Simulation summary

PBE predicts that AlSiN2H (#29) has an energy of formation of -0.9 eV/atom.

r²SCAN+rVV10 gives PbTaO4 (#122) an energy of formation of -2.0 eV/atom.